{"compound": "nonpolar orthorhombic Pbcn polymorph of Hf0.5Zr0.5O2 at cation fractions of 12.5% Lu and 12.5% Nb", "system": "relaxed lattice parameters and positions (zero stress), one Hf12Zr12Lu4Nb4O64 SQS, no configurational averaging", "method": "DFT (PBEsol)", "remark": "not checked against measurements", "ΔE vs. Pca2_1 [meV per formula unit]": 64.1}
{"compound": "dissociation of adsorbed CH2CHCCH into adsorbed CH2CHCC and H on Mo(111)", "method": "rev-vdW-DF2", "remark": "not checked against measurements", "energy of reaction with all species adsorbed separately [eV]": -0.45}
{"compound": "bare monoclinic HfO2(001) substrate", "system": "ordered monolayer of the thiol C18H38S (R-SH → RS* + H*, R = octadecyl, H* on a surface anion)", "method": "r2SCAN+rVV10 on rev-vdW-DF2 geometries", "remark": "not checked against measurements; a small difference, which magnifies errors; at one density or more, includes a rearrangement of the surface", "grafting energy per additional molecule between grafting densities of 2.53 and 3.79 nm⁻² (negative = favourable) [eV]": -3.4}
{"compound": "tetragonal (P42/nmc) Hf0.5Zr0.5O2 with La on 6.25% of the cation sites and compensating vacancies on 1.56% of the O sites", "system": "clamped to the polar phase's (111) plane at +2% biaxial strain, in its own lowest orientation, one quasi-random Hf15Zr15La2O63 cell", "method": "r2SCAN+rVV10", "remark": "the tetragonal cell is distorted, and is tetragonal only on average", "Bader charge of La (average) [e]": 2.15, "Bader charge of Hf (average) [e]": 2.73, "Bader charge of Zr (average) [e]": 2.69, "Bader charge of O (average) [e]": -1.36}
{"compound": "acetic acid adsorbed on Si0.5Ge0.5(100)-(2×1), with one H on each dimer atom", "system": "non-dissociative adsorption, θ = 0.82 nm⁻²", "method": "RPA@PBEsol//r2SCAN+rVV10", "remark": "not checked against measurements; one random arrangement of the alloy; at best metastable, as a reacted form is lower in r2SCAN+rVV10", "binding energy to the surface (negative if bound) [eV]": -0.29}
{"compound": "InGaZnO4", "space_group": "P2/m, no. 10", "system": "defect pair of an In vacancy and Hf on the In site, Ga and Zn ordered in rows, charge -1, spin 1/2, on the In site with 6 O at a mean 2.19 Å and the In site with 6 O at a mean 2.19 Å, about C1 symmetry, nucleus: In with 6 O at 2.09 to 2.27 Å, 2.23 Å from the atom with the most spin", "method": "hybrid DFT (HSE06)", "remark": "the isotropic part lacks core polarization", "¹¹⁵In hyperfine A-tensor eigenvalue with the smallest absolute value [MHz]": -72.5, "principal ¹¹⁵In hyperfine coupling constant of intermediate magnitude [MHz]": -73.5, "¹¹⁵In HFC tensor principal value of greatest magnitude [MHz]": -79.4}
{"compound": "Os2Al3", "space_group": "I4/mmm, no. 139", "system": "Os_Al antisite paired with an Al interstitial, most stable of the geometries considered", "method": "DFT (r2SCAN)", "ΔV_rel, 125-site supercell [Å3]": 26.7, "μ(Os) of the antisite atom [Bohr magnetons]": 0.64}
{"compound": "amorphous In-Ga-Zn oxide (In:Ga:Zn = 1:2:1)", "system": "O atom (bonded to 2 Ga and 1 Zn; 3.24 Å from the defect) at interstitial H (charge -1; as a hydroxyl; nearest metals Ga at 2.4 Å, In at 2.5 Å, Ga at 3.0 Å, In at 3.3 Å and Ga at 3.3 Å)", "method": "DFT (r2SCAN)", "remark": "such values missed their lab check; a learned potential made the glass; metals trap two of the electrons, and in HSE06 such forms are almost never as stable as charge +1; includes a lasting rearrangement of the glass", "¹⁷O quadrupolar coupling constant C_Q [MHz]": 5.15, "asymmetry parameter η of the electric field gradient tensor": 0.76}